At the PBEsol level, PdSn5Sb4 [I4/mmm] shows a V/N of 26.4 Å³/atom.
At the HSE06+D3(BJ) level, C₇H₅NS₅ [P1̄, triclinic] (-1% uniaxial strain along [100]) shows a calculated smallest direct gap of 1.974 eV.
According to PET-MAD-S 1.6 (machine-learned potential), Cs₃RbF₄ [Im3̄m, cubic] (remark: without LO-TO splitting) has a highest phonon wavenumber at q = 0 (without LO–TO splitting) of 152 cm⁻¹.
At the mBEEF level, PdAuGa₂ [P4/mmm, tetragonal] shows an E_f of -0.38 eV atom⁻¹.